Simulation summary

With PBEsol, we obtain for Ag substituting for Ir in IrNiCu2Al4 (Cmm2) (1 in 4) a D(E) averaged from about 0.4 eV below to about 0.4 eV above EF of 0.289 states/eV per atom.